When vanadium disulfide (R-3m, No. 166) (+1.6% (0001) biaxial strain, out-of-plane dimension fixed) is calculated with LDA, the magnetic moment is 0.00 μB/atom.
When intermetallic MnCoZn4 (P4/mmm, No. 123) is calculated with SevenNet-l3i5 (machine-learned potential) (remark: doubtful: it relaxed to a cell whose proportions differ from the given one's by over 8%; without LO-TO splitting), the highest zone-center phonon is 240 cm-1.
When LuScCu2O2Se2 (P4mm, No. 99) is calculated with GGA-PBEsol, the formation energy is -1.92 eV/atom.
When intermetallic V9Ti2Re (Cmmm, No. 65) is calculated with r²SCAN, the longitudinal speed of sound in a polycrystal is 5.663 km/s, the transverse speed of sound in a polycrystal is 2.209 km/s and the elastic Debye temperature is 310.1 K.
We ran r²SCAN on Zn2GeSiSbP3 (P1, No. 1) (remark: doubtful) and found that its static dielectric constant is 13.3.
When NaHgBiF6 (P3) is calculated with GW (G0W0@HSE06), the computed band gap is 6.14 eV.
When TiNbMo3 (R3m) is calculated with vdW-DF-cx, the volume is 15.8 Å³/atom.
When MgCd4S2Se3 (R3m, No. 160) (-1.5% [0001] uniaxial strain) is calculated with Hartree-Fock, the volume is 28.7 Å³/atom.
We ran HSE on Sc2Ru4BCSi2 (Amm2, No. 38) and found that its computed band gap is 0.00 eV.
We ran r²SCAN on cubic barium stannate and found that its density is 7.160 g/cm³, its mean distance to the nearest neighbour is 2.237 Å, its lattice constant a is 4.131 Å and its mean distance from Ba to its 5 nearest neighbours is 2.921 Å. When it is measured, the density is 7.24 g/cm³ (cubic, 298 K) and a = 4.1 Å (perovskite).
When Li2AgBiBr6 (R3) is calculated with r²SCAN+D3(BJ), the computed smallest direct gap is 3.270 eV.
When Ca2RhLiN (calcium rhodium lithium nitride) (P4/mmm, No. 123) is calculated with PBEsol+DMFT, the largest lasting moment of a d shell in the paramagnet is 0.044 μB, the largest instantaneous moment of a d shell is 1.143 μB and the mass enhancement of the quasiparticles is 1.043.
We ran PBEsol+D3(BJ) on fluorine (C2/m, No. 12) (pressurized to 3 GPa) and found that its computed smallest direct gap is 1.635 eV.
When intermetallic Li2RhIn (F-43m, No. 216) is calculated with HISS, the volume is 15.3 Å³/atom.
When BaSnZnSb2 (barium tin zinc antimonide) (Cmc21, No. 36) (pressurized to 2 GPa) is calculated with r²SCAN (remark: without LO-TO splitting), the highest zone-center phonon is 158 cm-1.
We ran WC on Cd4ZnS3Se2 (Imm2, No. 44) (remark: doubtful: it includes the strain energy of another functional's geometry) and found that its formation energy is -0.62 eV/atom.